Simulation summary

Q: What does DFT (r2SCAN) give for Sr3Au8Bi (R3m)?
A: The orbital-resolved DOS at EF for Sr 4d (eV⁻¹ per Sr atom) is 0.33, the orbital-resolved DOS at EF for Au 5d (eV⁻¹ per Au atom) is 0.083, the orbital-resolved DOS at EF for Bi 6s (eV⁻¹ per Bi atom) is 0.027 and the orbital-resolved DOS at EF for Bi 6p (eV⁻¹ per Bi atom) is 0.49.

Task: estimate the r²SCAN+rVV10 result for silver(II) triflate (P-1).
Answer: Bader partial charge averaged over Ag sites 1.20 e, Bader partial charge averaged over C sites 1.91 e, Bader partial charge averaged over S sites 3.42 e, Bader partial charge averaged over O sites -1.32 e and Bader partial charge averaged over F sites -0.66 e

Experimentally, TaB2 (P6/mmm) has a Debye temperature of 545 K.
Task: estimate the DFT (r2SCAN) result for tantalum diboride (I41/amd) (remark: metallic, and in good metals electrons carry most of the heat).
Answer: electronic part of the thermal conductivity at 300 K derived from the electrical resistivity via the W–F law 80 W/m-K, Pugh ratio (K/G) 1.54, longitudinal wave velocity 6.97 km s⁻¹, transverse sound velocity 4.12 km s⁻¹, vm 4.56 km s⁻¹, Debye temperature θD 650 K and lower limit of lattice thermal conductivity 1.9 W/m-K

Q: What does DFT (r2SCAN) give for HfVSi (P4/nmm)?
A: The average volume per atom is 16 A^3/atom.

Q: What does DFT (r2SCAN) give for ThCoGa (P-62m)?
A: The interband part of Im ε(ω) at a photon energy of 3 eV is 19 and the interband part of Im ε(ω) at a photon energy of 5 eV is 10.

Q: What does DFT (r2SCAN) give for Ba2Sn6Bi (P-3m1)?
A: The DOS at EF is 0.48 per eV per atom.

Task: estimate the r²SCAN+rVV10 shifted to the HSE06 gap result for iron telluride (Cmme).
Answer: n∞ 3.41, ε∞ 11.6, RI at 589 nm 4.60, optical birefringence (λ → ∞) 0.642, refractive-index anisotropy at 589 nm 1.904 and direct absorption edge (α = 1 μm⁻¹) 1.18 eV

Task: estimate the DFT (r2SCAN) result for A15 trimolybdenum silicide (Pm-3n).
Answer: bulk elastic modulus 265 GPa

Q: What does r²SCAN+rVV10 give for ScAgBi2 (P4/nmm)?
A: The elastic stiffness C11 is 104 GPa, the elastic stiffness C12 is 67.8 GPa, the elastic stiffness C13 is 53.7 GPa, the elastic stiffness C33 is 78.9 GPa, the elastic stiffness C44 is 22.0 GPa and the elastic stiffness C66 is 37.1 GPa.

Task: estimate the r²SCAN+rVV10 result for NaLiPo (P4/nmm).
Answer: electron effective mass for density of states calculations 0.15 m_e, NC (300 K) 1.5e+18 cm⁻³, E_CB2 − E_CB1 0.58 eV, valence-band hole effective mass 0.59 m_e, effective hole mass for density of states calculations 3.0 m_e and valence band effective density of states Nv at 300 K 1.3e+20 cm⁻³

Q: What does DFT (r2SCAN) give for Y2CuAg3 (P4mm) (remark: metallic, and in good metals electrons carry most of the heat)?
A: The Pugh ratio (K/G) is 3.11, the longitudinal wave velocity is 3.92 km s⁻¹, the transverse sound velocity is 1.86 km s⁻¹, the vm is 2.09 km s⁻¹, the Debye temperature θD is 228 K and the lower limit of lattice thermal conductivity is 0.57 W/m-K.

Task: estimate the DFT (r2SCAN) result for U2Co3Ge (P63/mmc).
Answer: total magnetic moment per atom 0.0 μB per atom